formula, space group, system, theory, result
Au15Pd, "P-6m2, #187", -, r²SCAN, r.m.s. amplitude of thermal vibration of Pd along the c-axis at T = 298 K 0.103 Å; Pd RMS displacement ⊥ c at 298 K 0.097 Å; r.m.s. amplitude of thermal vibration of Au along the c-axis at T = 298 K 0.107 Å; Au RMS displacement ⊥ c at 298 K 0.099 Å
hexagonal O4PY, -, calculated at 300 K, r²SCAN, cubic anharmonic force as a percentage of the harmonic force at classical thermal displacements 13; 100 × τ_4ph⁻¹/τ_total⁻¹ for heat-carrying modes 8; percentage contribution of tunneling to thermal conductivity 10